Calculated properties

In₅CuCo₄ (P4/mmm, #123) | DFT-r2SCAN | magnetic moment 0.3 μB/atom
B2 cobalt monosilicide, AFM, alternating (001) planes | WC | magnetic moment 0.0 μB/atom